formula; symmetry; case; method; remark; result
chalcopyrite GaAlN2; -; hole-type charge carriers; HSE06+SOC; -; "thermopower S with 1e+18 carriers/cm³ at 600 K 764 μV K⁻¹; thermopower S with 1e+19 carriers/cm³ at 600 K 566 μV K⁻¹; thermopower S with 1e+20 carriers/cm³ at 600 K 369 μV K⁻¹; thermopower S with 1e+21 carriers/cm³ at 600 K 182 μV K⁻¹"
CaGaSn; P63/mmc; electrons; r2SCAN+SOC; The undoped crystal's own electrons and holes change the coefficient by 10 μV/K or more up to 10²¹ per cm³ at 300 K, up to 10²¹ at 600 K and up to 10²¹ at 900 K, and the second set's often at heavier doping and lower temperature too. Those values hang on the overlap, and on giving electrons and holes the same relaxation time. r2SCAN can close a real gap. HSE06 gives these bands no gap; "thermopower S with 1e+18 carriers/cm³ at 600 K -26 μV K⁻¹; thermopower S with 1e+19 carriers/cm³ at 600 K -27 μV K⁻¹; thermopower S with 1e+20 carriers/cm³ at 600 K -30 μV K⁻¹; thermopower S with 1e+21 carriers/cm³ at 600 K -39 μV K⁻¹"
IrSbSe; Pca2_1; free carriers (electrons); r2SCAN+SOC; The undoped crystal's own electrons and holes change the coefficient by 10 μV/K or more up to 10¹⁸ per cm³ at 900 K, and the second set's often at heavier doping and lower temperature too. Those values hang on the gap, and on giving electrons and holes the same relaxation time. r2SCAN usually makes a gap too narrow. HSE06 gives these bands a gap of 1.55 eV; "thermopower S with 1e+18 carriers/cm³ at 600 K -538 μV K⁻¹; thermopower S with 1e+19 carriers/cm³ at 600 K -342 μV K⁻¹; thermopower S with 1e+20 carriers/cm³ at 600 K -167 μV K⁻¹; thermopower S with 1e+21 carriers/cm³ at 600 K -94 μV K⁻¹"
CaB2S4; Cccm; free carriers (electrons); HSE06+SOC; -; "thermopower S with 1e+18 carriers/cm³ at 600 K -515 μV K⁻¹; thermopower S with 1e+19 carriers/cm³ at 600 K -319 μV K⁻¹; thermopower S with 1e+20 carriers/cm³ at 600 K -140 μV K⁻¹"
calcite-type GaBO3; R-3c; electrons; r2SCAN+SOC; -; "thermopower S with 1e+18 carriers/cm³ at 600 K -531 μV K⁻¹; thermopower S with 1e+19 carriers/cm³ at 600 K -334 μV K⁻¹; thermopower S with 1e+20 carriers/cm³ at 600 K -153 μV K⁻¹; thermopower S with 1e+21 carriers/cm³ at 600 K -42 μV K⁻¹"
CoAuSe2; R-3m; hole-type charge carriers; HSE06+SOC; -; "thermopower S with 1e+18 carriers/cm³ at 600 K 53 μV K⁻¹; thermopower S with 1e+19 carriers/cm³ at 600 K 248 μV K⁻¹; thermopower S with 1e+20 carriers/cm³ at 600 K 112 μV K⁻¹"
Ba2GeS4; P2_1/m; hole-type charge carriers; r2SCAN+SOC; -; "thermopower S with 1e+18 carriers/cm³ at 600 K 650 μV K⁻¹; thermopower S with 1e+19 carriers/cm³ at 600 K 452 μV K⁻¹; thermopower S with 1e+20 carriers/cm³ at 600 K 257 μV K⁻¹; thermopower S with 1e+21 carriers/cm³ at 600 K 83 μV K⁻¹"
CuGa2AsSe2; I-4m2; electrons; r2SCAN+SOC; The undoped crystal's own electrons and holes change the coefficient by 10 μV/K or more up to 10¹⁸ per cm³ at 600 K and up to 10¹⁹ at 900 K, and the second set's often at heavier doping and lower temperature too. Those values hang on the gap, and on giving electrons and holes the same relaxation time. r2SCAN usually makes a gap too narrow. HSE06 gives these bands a gap of 0.82 eV; "thermopower S with 1e+18 carriers/cm³ at 600 K -131 μV K⁻¹; thermopower S with 1e+19 carriers/cm³ at 600 K -103 μV K⁻¹"
BaYAuTe2Se; Cmcm; free carriers (electrons); HSE06+SOC; -; "thermopower S with 1e+18 carriers/cm³ at 600 K -534 μV K⁻¹; thermopower S with 1e+19 carriers/cm³ at 600 K -338 μV K⁻¹; thermopower S with 1e+20 carriers/cm³ at 600 K -160 μV K⁻¹; thermopower S with 1e+21 carriers/cm³ at 600 K -53 μV K⁻¹"
CsLiSO3·2H2O; Cm; hole-type charge carriers; r2SCAN+SOC; -; "thermopower S with 1e+18 carriers/cm³ at 600 K 788 μV K⁻¹; thermopower S with 1e+19 carriers/cm³ at 600 K 590 μV K⁻¹; thermopower S with 1e+20 carriers/cm³ at 600 K 391 μV K⁻¹; thermopower S with 1e+21 carriers/cm³ at 600 K 191 μV K⁻¹"
BaB12H12; P31c; hole-type charge carriers; r2SCAN+SOC; The holes are so heavy that they may hop rather than move in bands, which the calculation assumes; "thermopower S with 1e+18 carriers/cm³ at 600 K 852 μV K⁻¹; thermopower S with 1e+19 carriers/cm³ at 600 K 654 μV K⁻¹; thermopower S with 1e+20 carriers/cm³ at 600 K 456 μV K⁻¹; thermopower S with 1e+21 carriers/cm³ at 600 K 257 μV K⁻¹"